{"formula": "clean Ru(0001) vs. SiOCH modelled as methylated a-SiO2 with 2.8 Si-CH3/nm² and 1.4 OH/nm²", "case": "initial uptake of bis(ethylcyclopentadienyl)ruthenium after the inhibitor butylphosphonic acid (100 Pa; a layer with a one-molecule gap in each cell wherever it stays, which leaves SiOCH with none), partial pressure of the precursor: 10 Pa", "xc": "transition-state theory on optB88-vdW//r2SCAN+rVV10 (no better than guessing on published processes)", "remark": "r2SCAN+rVV10 missed its lab check on sticking probabilities; first steps on ideal surfaces, not a film's selectivity; one patch of a glass that a learned potential made; the limits are for a further step that takes 1 s or no time; the slab may have a lower form; this approach missed its lab check on selectivity; uptake on Ru(0001) is rough; uptake on SiOCH may be too high", "lower limit of log10 of the uptake rate on Ru(0001) over that on SiOCH (150 °C)": -3.7, "upper limit of log10 of the uptake rate on Ru(0001) over that on SiOCH (150 °C)": 0.0}